Relaxed structures from a DFT study of C on Si's site near the interface of Al2O3 on 4H-SiC(0001)

They can include metastable forms and reference structures, such as a clean host or a free molecule. Learned potentials proposed many of the starting structures, and made any amorphous part.

A periodic cell (Al100C151H8O162Si149, charge +2), relaxed in HSE06:
570
Lattice="10.6706 11.0892 0 -11.5242 11.0892 0 0.2194 0.2714 24.2736" pbc="T T T"
C -3.357 11.877 0.124
C 7.742 11.875 0.132
C -0.782 3.07 0.225
C -3.792 3.734 0.215
C -4.621 6.644 0.225
C 0.43 8.197 0.206
C -2.426 8.902 0.244
C -5.521 9.618 0.183
C 5.579 9.616 0.189
C -1.206 14.162 0.227
C -4.219 14.826 0.218
C -7.251 15.518 0.181
C 3.848 15.516 0.182
C -5.048 17.734 0.235
C 0.004 19.287 0.221
C 0.049 0.08 0.297
C -7.677 7.506 0.281
C 3.42 7.506 0.276
C -8.518 10.469 0.281
C 2.58 10.47 0.274
C -0.378 11.169 0.284
C -6.359 12.598 0.321
C 4.741 12.595 0.322
C -2.851 19.991 0.26
C 2.205 2.327 0.376
C 1.281 5.224 0.364
C -1.644 5.965 0.425
C 1.781 13.416 0.373
C 0.857 16.313 0.371
C -2.07 17.058 0.437
Si -2.499 2.509 0.796
Si -6.366 6.18 0.768
Si 4.731 6.181 0.772
Si -4.21 8.39 0.785
Si 6.888 8.391 0.797
Si -2.103 10.67 0.848
Si -5.048 11.345 0.803
Si 6.051 11.342 0.812
Si -2.924 13.601 0.791
Si 5.174 14.347 0.847
Si -5.925 14.351 0.846
Si 0.451 1.829 0.887
Si -3.373 5.436 0.9
Si 1.697 7.003 0.864
Si -7.184 9.199 0.905
Si 3.914 9.199 0.905
Si -10.23 9.889 0.894
Si 0.868 9.889 0.88
Si 8.994 10.67 0.863
Si 0.027 12.919 0.881
Si -3.8 16.528 0.909
Si 1.271 18.092 0.874
Si 2.628 4.045 1.002
Si -1.19 7.687 0.981
Si -8.042 12.153 0.988
Si 3.058 12.151 0.986
Si 2.203 15.133 1.004
Si -1.616 18.778 0.999
Si -0.398 4.727 1.054
Si -0.823 15.819 1.059
C -2.498 2.51 2.729
C -6.363 6.215 2.707
C 4.735 6.216 2.711
C -4.19 8.427 2.706
C 6.908 8.429 2.719
C -2.072 10.657 2.747
C -5.057 11.378 2.723
C 6.042 11.375 2.731
C -2.924 13.602 2.724
C 0.491 1.792 2.784
C -3.365 5.458 2.786
C 1.752 6.956 2.771
C -1.214 7.693 2.834
C -7.208 9.196 2.78
C 3.891 9.195 2.779
C -10.182 9.916 2.787
C 0.917 9.915 2.771
C 9.023 10.657 2.763
C -8.053 12.14 2.833
C 3.046 12.138 2.83
C 0.066 12.884 2.776
C 5.176 14.348 2.753
C -5.924 14.351 2.753
C -3.792 16.55 2.797
C 1.323 18.048 2.783
C 2.616 4.016 2.85
C -0.379 4.728 2.884
C 2.191 15.106 2.851
C -0.805 15.822 2.891
C -1.642 18.786 2.854
Si -5.911 7.938 3.348
Si -1.228 1.292 3.396
Si -2.1 4.222 3.428
Si -5.079 4.986 3.384
Si 3.048 5.75 3.413
Si -2.933 7.189 3.39
Si 5.187 7.939 3.357
Si -8.908 8.682 3.415
Si 2.19 8.68 3.404
Si -0.792 9.427 3.4
Si -3.778 10.151 3.357
Si 7.318 10.152 3.381
Si -6.756 10.902 3.405
Si 4.345 10.901 3.413
Si -9.767 11.638 3.423
Si 1.331 11.637 3.412
Si -1.652 12.383 3.381
Si -4.631 13.112 3.353
Si 6.466 13.107 3.365
Si -7.611 13.87 3.434
Si 3.487 13.869 3.433
Si -2.526 15.314 3.432
Si -5.506 16.076 3.389
Si 2.621 16.839 3.416
Si -3.363 18.284 3.41
Si -1.223 20.521 3.424
Si 0.911 3.499 3.46
Si 0.065 6.465 3.451
Si 0.486 14.591 3.459
Si -0.364 17.558 3.467
C -1.219 1.291 5.3
C 0.92 3.497 5.338
C -2.082 4.233 5.315
C -5.07 4.989 5.285
C 3.053 5.732 5.309
C 0.072 6.456 5.326
C -2.923 7.194 5.281
C -5.91 7.941 5.263
C 5.186 7.94 5.27
C -8.896 8.681 5.315
C 2.199 8.676 5.299
C -0.783 9.422 5.285
C -3.777 10.153 5.259
C 7.319 10.154 5.284
C -6.766 10.901 5.295
C 4.334 10.899 5.3
C -9.754 11.637 5.318
C 1.34 11.636 5.303
C -1.645 12.381 5.284
C -4.635 13.117 5.265
C 6.462 13.111 5.276
C -7.615 13.859 5.322
C 3.482 13.86 5.317
C 0.493 14.591 5.336
C -2.509 15.325 5.323
C -5.497 16.076 5.293
C 2.625 16.825 5.31
C -0.359 17.553 5.347
C -3.358 18.291 5.305
C -1.215 20.52 5.315
Si 0.487 1.774 5.94
Si 2.626 4.005 5.935
Si -0.369 4.73 5.937
Si -3.359 5.474 5.91
Si -6.338 6.223 5.916
Si 4.759 6.225 5.92
Si 1.775 6.955 5.937
Si -1.213 7.693 5.903
Si -4.199 8.425 5.877
Si 6.886 8.434 5.917
Si -7.183 9.173 5.913
Si 3.908 9.172 5.915
Si -10.177 9.911 5.937
Si 0.923 9.907 5.916
Si -2.065 10.647 5.876
Si 9.021 10.657 5.922
Si -5.057 11.392 5.867
Si 6.04 11.387 5.912
Si -8.045 12.133 5.927
Si 3.051 12.131 5.92
Si 0.063 12.866 5.927
Si -2.935 13.601 5.91
Si 8.16 13.602 5.924
Si -5.906 14.351 5.916
Si 5.194 14.353 5.915
Si 2.204 15.094 5.934
Si -0.794 15.822 5.946
Si -3.787 16.568 5.921
Si -1.649 18.792 5.93
Si 1.351 18.047 5.95
C 0.497 1.77 7.829
C 2.628 4 7.827
C -0.363 4.727 7.822
C -3.343 5.481 7.795
C 4.764 6.223 7.812
C 1.779 6.944 7.823
C -1.201 7.689 7.78
C -4.184 8.42 7.763
C 6.884 8.433 7.809
C -7.17 9.184 7.833
C 3.903 9.175 7.813
C 0.929 9.899 7.803
C -2.054 10.637 7.759
C 9.023 10.657 7.812
C -5.053 11.386 7.755
C 6.031 11.385 7.799
C -8.033 12.137 7.83
C 3.05 12.135 7.805
C 0.067 12.864 7.814
C -2.939 13.593 7.817
C 8.158 13.604 7.815
C -5.902 14.348 7.821
C 5.198 14.361 7.806
C 2.205 15.093 7.821
C -0.793 15.819 7.835
C -3.774 16.569 7.806
C 4.337 17.317 7.81
C 1.357 18.045 7.84
C -1.645 18.794 7.81
C 0.506 20.993 7.827
Si -3.346 11.839 8.335
Si -0.804 2.997 8.434
Si -1.638 5.978 8.43
Si -4.618 6.702 8.424
Si 3.48 7.453 8.448
Si 0.498 8.172 8.437
Si -2.475 8.908 8.388
Si -5.427 9.66 8.357
Si 2.627 10.416 8.443
Si -0.347 11.128 8.405
Si 7.724 11.877 8.438
Si -6.314 12.616 8.421
Si 4.762 12.631 8.421
Si 1.779 13.368 8.442
Si -1.228 14.083 8.436
Si -4.2 14.864 8.447
Si 6.899 14.864 8.45
Si -7.19 15.593 8.433
Si 3.915 15.589 8.437
Si -2.07 17.075 8.444
Si -5.05 17.796 8.45
Si -2.935 20.019 8.439
Si -0.785 22.216 8.445
Si 1.341 5.224 8.457
Si 5.608 9.663 8.455
Si -8.467 10.418 8.459
Si -9.322 13.369 8.451
Si 0.923 16.314 8.457
Si 3.067 18.548 8.463
Si 0.061 19.266 8.454
C -0.824 2.985 10.316
C 4.318 4.522 10.33
C -1.623 5.997 10.303
C -4.614 6.724 10.307
C 3.466 7.458 10.348
C 0.509 8.164 10.334
C -2.46 8.904 10.265
C 8.579 8.937 10.319
C -5.313 9.792 10.289
C 2.616 10.438 10.349
C -0.362 11.118 10.289
C -3.484 11.73 10.252
C 7.697 11.873 10.334
C 4.756 12.652 10.293
C -1.291 14.04 10.322
C 3.913 15.6 10.336
C -2.055 17.092 10.318
C -5.043 17.785 10.338
C 0.065 19.253 10.349
C -0.776 22.198 10.337
C 2.189 2.3 10.374
C 1.332 5.213 10.368
C -7.581 7.515 10.372
C 5.591 9.658 10.363
C -8.459 10.443 10.373
C -6.399 12.727 10.372
C 1.77 13.38 10.355
C -4.201 14.883 10.362
C 6.904 14.897 10.37
C 0.919 16.307 10.36
C -4.753 11.098 10.614
Si 0.464 1.764 10.907
Si -0.405 4.722 10.938
Si 4.77 6.249 10.94
Si -1.196 7.702 10.949
Si -4.12 8.402 10.945
Si -7.106 9.273 10.94
Si 0.921 9.884 10.939
Si -2.052 10.595 10.859
Si 9.001 10.655 10.905
Si 0.047 12.848 10.897
Si -3.034 13.541 10.885
Si 8.13 13.594 10.897
Si 5.203 14.367 10.918
Si -5.903 14.455 10.93
Si 2.21 15.104 10.944
Si -0.829 15.811 10.934
Si 4.364 17.333 10.945
Si 2.625 4.025 10.953
Si -3.296 5.551 11.017
Si 1.769 6.927 10.964
Si 6.877 8.421 10.988
Si 3.881 9.18 10.954
Si 5.979 11.388 10.979
Si -8.089 12.171 10.981
Si 3.068 12.168 10.955
Si -3.716 16.633 11.032
Si 1.351 18.035 10.962
Si -1.665 18.817 10.972
Si 0.496 20.951 10.976
O -5.564 11.884 11.324
H 0.5 1.72 12.382
H 4.744 6.205 12.43
H 0.061 12.782 12.372
H 4.359 17.306 12.434
O -0.534 4.666 12.519
O -4.151 8.336 12.539
O 9.053 10.732 12.542
O -2.071 10.753 12.479
O -3.168 13.452 12.528
O -0.907 15.769 12.518
O 2.803 4.044 12.636
O -3.113 5.751 12.64
O 1.841 6.887 12.629
O -1.342 7.915 12.595
O 6.888 8.259 12.583
O 3.743 9.271 12.605
O -7.057 9.403 12.556
O 0.88 9.704 12.581
O 5.742 11.438 12.607
O 3.209 12.266 12.632
O 8.015 13.517 12.561
O -5.887 14.344 12.601
O 5.192 14.294 12.59
O 2.356 15.115 12.628
O 1.372 17.956 12.626
O -1.808 18.999 12.629
O 0.477 20.714 12.618
O -7.847 12.233 12.662
O -3.49 16.77 12.669
Al -2.989 7.436 13.533
Al 4.234 10.846 13.479
Al 3.605 14.006 13.546
Al -7.209 10.783 13.579
Al -7.454 14.122 13.578
Al -3.452 18.519 13.572
Al -1.725 4.096 13.673
Al 2.02 8.529 13.668
Al -0.957 9.452 13.677
Al -2.025 12.165 13.69
Al 9.104 12.155 13.737
Al -2.132 15.317 13.678
Al -1.479 20.537 13.717
Al 6.471 13.46 13.755
Al -4.594 13.61 13.806
Al 1.304 19.428 13.774
Al 2.53 5.473 13.938
Al 2.089 16.457 13.962
O -0.762 2.615 14.132
O -1.273 13.743 14.113
O -0.695 11.144 14.375
O 10.424 11.109 14.414
O -3.696 12.105 14.493
O -3.354 3.787 14.567
O -2.423 8.913 14.588
O -8.525 10.051 14.593
O 2.707 10.156 14.59
O 7.516 12.13 14.607
O -6.361 13.135 14.632
O 4.709 13.062 14.637
O -3.741 14.932 14.605
O -2.93 20.018 14.629
O 3.939 4.464 14.744
O 2.853 7.121 14.73
O 3.487 15.484 14.737
O 0.465 8.852 14.769
O 2.322 18.14 14.753
O -0.123 19.791 14.831
Al 1.026 11.022 14.864
Al -10.1 11.063 14.935
O -9.524 12.74 14.898
O 1.522 12.738 14.863
O 1.264 4.558 14.96
O -1.331 5.223 15.049
Al 0.214 13.864 15.048
O 0.797 15.614 14.975
Al 0.699 2.81 15.071
O -6.076 10.549 15.061
O 5.127 10.5 15.15
O -1.751 16.4 15.066
O -3.477 6.827 15.213
O -3.938 17.916 15.245
Al -3.151 5.147 15.714
Al -4.49 11.203 15.74
Al 6.673 11.196 15.79
Al -3.568 16.271 15.774
Al 0.129 5.497 15.986
Al -0.293 16.571 16.028
Al -7.33 9.608 16.089
Al 3.794 9.639 16.07
Al -2.972 8.391 16.199
Al -6.817 12.507 16.228
Al 4.311 12.47 16.245
Al -3.435 19.482 16.246
Al -7.093 15.522 16.442
Al 4.004 15.478 16.425
Al 2.808 7.192 16.49
Al 2.367 18.247 16.515
O -0.156 2.404 16.636
O 0.939 6.919 16.596
Al 0.343 8.649 16.606
O 0.537 10.691 16.622
O -0.629 13.485 16.627
O -10.575 10.689 16.653
O 0.518 17.975 16.69
Al -0.122 19.688 16.676
O -6.606 8.023 16.808
O 4.496 8.026 16.833
O -8.837 8.889 16.846
O 2.277 8.909 16.841
O -3.806 10.023 16.84
O -5.299 15.472 16.764
O 5.794 15.469 16.752
O 7.336 10.025 16.915
O -5.154 12.487 16.87
O 5.968 12.489 16.898
O -7.678 11.143 16.975
O 3.444 11.142 17.027
O -1.427 8.483 17.138
O -7.498 13.889 17.133
O 3.609 13.864 17.134
O -1.883 19.524 17.19
O -2.22 5.081 17.309
O 3.227 5.56 17.271
O -2.621 16.192 17.336
O 2.813 16.626 17.273
Al 0.201 0.991 17.629
O 0.338 4.718 17.641
Al -0.231 12.052 17.572
O -3.835 7.457 17.688
Al -4.701 14.041 17.717
Al 6.412 14.049 17.709
O -0.079 15.772 17.662
O -4.275 18.536 17.718
Al -1.072 3.584 17.755
Al -1.503 14.664 17.777
Al -9.218 10.455 17.862
Al 1.888 10.46 17.853
O -3.019 13.74 18.106
O 8.095 13.738 18.119
Al -5.491 7.79 18.197
Al 5.59 7.791 18.219
Al 1.868 5.174 18.43
Al -2.483 6.493 18.353
O -9.685 12.194 18.388
O 1.387 12.198 18.376
Al 1.449 16.25 18.438
Al -2.886 17.618 18.377
O -1.493 11.227 18.52
O 0.554 9.073 18.616
O 9.626 11.213 18.564
Al -8.256 13.214 18.587
Al 2.835 13.195 18.575
O 0.122 20.16 18.629
Al -3.993 10.323 18.654
Al 7.095 10.316 18.702
O -5.578 9.494 18.864
O 5.515 9.49 18.897
Al -1.226 9.086 18.976
Al -1.658 20.198 19.026
O -0.44 2.57 19.2
O 2.366 3.561 19.211
O -0.898 13.684 19.23
O 1.945 14.639 19.214
O -8.409 9.983 19.326
O 2.669 10.002 19.344
O -1.302 7.252 19.411
Al -2.4 12.547 19.405
Al 8.697 12.547 19.418
O -5.388 14.562 19.368
O 5.716 14.559 19.364
O -5.757 6.474 19.51
O 5.332 6.466 19.525
O -4.179 11.907 19.529
O -6.937 12.277 19.468
O 4.155 12.279 19.485
O -1.715 18.357 19.457
O -2.942 9.307 19.595
O 8.15 9.3 19.636
O 6.925 11.908 19.557
O 1.677 6.44 19.687
Al -6.806 10.466 19.681
Al 4.278 10.47 19.684
O 1.259 17.525 19.692
O -2.987 5.524 19.756
Al 1.755 8.435 19.842
O -3.408 16.629 19.768
Al 1.332 19.511 19.849
Al -4.643 5.127 19.949
Al -5.062 16.224 19.954
Al 1.005 2.836 20.128
Al 0.575 13.921 20.121
Al -5.628 13.147 20.463
Al 5.47 13.147 20.463
O -7.742 8.133 20.625
O 3.351 8.134 20.618
Al -1.685 6.301 20.918
O -0.916 9.71 20.933
Al -2.106 17.389 20.943
O -1.343 20.808 20.951
Al -6.687 6.897 21.066
Al 4.403 6.901 21.075
O -10.017 12.458 21.058
O 1.081 12.455 21.052
O 0.654 4.181 21.19
O -1.923 12.246 21.2
O 9.179 12.267 21.213
O 0.241 15.267 21.195
Al 1.489 5.813 21.43
Al -2.599 9.194 21.398
Al 8.501 9.189 21.432
O -6.605 10.326 21.44
O 4.493 10.324 21.445
Al 1.072 16.898 21.438
O 1.344 9.106 21.527
Al -0.383 11.349 21.496
Al 10.711 11.359 21.511
O 0.921 20.198 21.527
O 3.406 5.472 21.611
O -7.119 13.64 21.609
O 3.985 13.645 21.614
O 2.988 16.562 21.61
O -0.089 6.847 21.729
O -2.833 7.408 21.705
O -0.503 17.935 21.749
O -3.252 18.492 21.739
O -4.664 5.152 21.782
O -4.331 13.43 21.788
O 6.765 13.433 21.794
O -5.087 16.237 21.789
O -5.384 7.879 21.857
O 5.716 7.876 21.862
O -1.866 4.703 22.011
O -3.846 10.363 21.965
O 7.255 10.365 21.983
O -2.284 15.787 22.019
Al -8.088 9.331 22.057
Al 3.007 9.332 22.054
Al -8.552 12.53 22.146
Al 2.548 12.533 22.136
Al -3.277 12.033 22.383
Al 7.817 12.038 22.392
Al -3.452 3.962 22.521
Al -0.019 8.521 22.535
Al -5.359 9.597 22.491
Al 5.736 9.596 22.496
Al -3.874 15.048 22.523
Al -4.222 6.789 22.569
Al -7.591 15.156 22.624
Al 3.51 15.154 22.625
Al -4.653 17.873 22.581
Al -0.436 19.609 22.551
Al -0.276 4.219 22.741
Al -0.691 15.305 22.743
O -7.578 8.055 23.145
O 3.524 8.054 23.139
O -1.742 9.145 23.118
O -8.344 10.961 23.056
O 2.751 10.964 23.05
O -0.05 11.434 23.146
O -2.16 20.238 23.135
O 2.604 2.817 23.195
O 1.213 5.262 23.225
O -11.138 11.434 23.158
O 2.18 13.905 23.193
O 0.797 16.348 23.233
H -6.168 12.866 23.501
H 4.936 12.861 23.503
H -1.373 6.281 23.61
H -1.799 17.378 23.623
